Q: What does GGA-PBEsol give for the band of the bend of OH bonded to Si (mixed with the Si-O stretch of OH bonded to Si; one mode per cell) at the reacting site after the step O-H* + Ir(MeCp)(chd) → O-Ir(chd)* + MeCpH (chd = 1,3-cyclohexadiene) on hydroxylated (101) face of α-cristobalite SiO2 with 4.9 OH nm⁻² present as single silanols (cell area 1.6 nm²) (remark: not checked against measurements; the product may have lower forms)?
A: The IR intensity per cell with the field normal to the surface is 53 km/mol.

Q: What does GGA-PBEsol give for the band of the symmetric Si-N stretch of NH bonded to two Si (mixed with the symmetric Si-C stretch of CH3 bonded to Si; rock of CH3 bonded to Si; one mode per cell) at the reacting site after the step N-H* + SiMe2(NMe2)2 → N-SiMe2(NMe2)* + HNMe2 on (0001) face of beta-Si3N4 carrying 6.0 NH2 sites and 6.0 NH sites per nm² (cell area 1.5 nm²) (remark: not checked against measurements; the product may have lower forms; less sure, as it couples to atoms that were held; rough, from few k-points)?
A: The in-plane IR intensity per cell (x + y) is 26 km/mol.

Q: What does GGA-PBEsol give for the band of the Si-O stretch of O bonded to Mo and Si (mixed with the Mo-O stretch of O bonded to Mo and Si; one mode per cell) at the reacting site after the step O-H* + MoO2Cl2 → O-MoO2Cl* + HCl on dimerized Si(100)-(2×1) slab with one Si–OH and one Si–H bond per dimer (all Si–OH on the same side of the row) (cell area 1.2 nm²) (remark: not checked against measurements; the product may have lower forms; rough, from few k-points)?
A: The in-plane IR intensity per cell (x + y) is 400 km/mol.

Q: What does GGA-PBEsol give for the band of the rock of CH3 bonded to Ru (the higher in wavenumber of 2 such; one mode per cell) at the reacting site after the step InMe3 → InMe2* + Me* on Ru(0001) with 0.25 ML of O in hcp hollows, (2×2) (cell area 1.0 nm²) (remark: not checked against measurements; another conformer than in r2SCAN+rVV10; the product may have lower forms)?
A: The IR intensity per cell with the field normal to the surface is 0.0 km/mol.

Q: What does rev-vdW-DF2 give for the band of the symmetric Si-C stretch of CH3 bonded to Si (one mode per cell) at the reacting site after the step SiMe2(NMe2)2 → SiMe2(NMe2)* + NMe2* on bare monoclinic HfO2 (-111) slab (cell area 1.3 nm²) (remark: not checked against measurements; the product may have lower forms)?
A: The IR intensity per cell with the field normal to the surface is 0.8 km/mol.